{"compound": "anti-Ruddlesden-Popper Sr4P2O", "space_group": "I4/mmm", "method": "G0W0 with the Wannier-Mott model (from r²SCAN)", "energy of the lowest direct exciton by G0W0 and the Bethe-Salpeter equation [eV]": 2.43}
{"compound": "BaMgAsH", "space_group": "Pmn21", "method": "G0W0 with the Wannier-Mott model (from r²SCAN)", "energy of the lowest direct exciton by G0W0 and the Bethe-Salpeter equation [eV]": 2.95}
{"compound": "La2 N5 Nb1 Si1", "space_group": "Ima2", "method": "G0W0 with the Wannier-Mott model (from r²SCAN)", "energy of the lowest direct exciton by G0W0 and the Bethe-Salpeter equation [eV]": 1.93}
{"compound": "Cl3 K1 Sn1", "space_group": "Pnma", "method": "G0W0 with the Wannier-Mott model (from r²SCAN)", "energy of the lowest direct exciton by G0W0 and the Bethe-Salpeter equation [eV]": 3.15}
{"compound": "CaSO4", "space_group": "Cmce", "method": "G0W0 with the Bethe-Salpeter equation (from r²SCAN)", "energy of the lowest direct exciton by G0W0 and the Bethe-Salpeter equation [eV]": 9.00, "calculated binding energy of the exciton that the optical gap counts [eV]": 1.07}
{"compound": "Li2 Ni1 O3", "space_group": "C2/m", "method": "G0W0 with the Bethe-Salpeter equation (from r²SCAN)", "energy of the lowest direct exciton by G0W0 and the Bethe-Salpeter equation [eV]": 1.78, "binding energy of the lowest singlet exciton on G0W0's levels [eV]": 0.87}
{"compound": "KLi2P", "space_group": "Pmmn", "method": "G0W0 with the Wannier-Mott model (from r²SCAN)", "energy of the lowest direct exciton by G0W0 and the Bethe-Salpeter equation [eV]": 2.10}